First-principles data

compound  symmetry  system  theory  remark  defect formation energy [eV]
Zr3Hf4C7  No. 160  neutral vacancy on the hafnium sublattice (V_Hf) (site 2 of 4), 42-atom cell, chemical potentials of the pure elements  HSE06  doubtful: it includes the strain energy of another functional's geometry  10.9
Y6As2SbBi3  P-1  neutral Y vacancy (next to 3 As and 3 Bi), 36-atom cell, from the pure elements  r2SCAN+D3(BJ)  -  5.1